Simulation summary

## Ag2GaSnSe4 (I-4), neutral Ag vacancy (site 2 of 2), 40-atom cell
r²SCAN results
density of electronic states g(E) within roughly 0.4 eV on either side of the Fermi level: 0.197 states/eV per atom

## PbCdSnTe₃ (lead cadmium tin telluride) (Imm2), (100) face, 8.8 Å thick
HSEsol+SOC results
conduction band minimum below the vacuum level: 4.27 eV

## ZnCd₃S₃Te (P1), neutral Va_Te defect (next to 2 Cd and 2 Zn), 32-atom host supercell, chemical potentials taken from the elemental phases
HSE results
remark: doubtful: it includes the strain energy of another functional's geometry
formation energy: 2.67 eV

## Sn₃Pb₃S₂Se₄ (P-3m1)
r2SCAN+rVV10 results
remark: doubtful: the gap is so narrow that the bands may be crossed or inverted
theoretical band-gap energy: 0.03 eV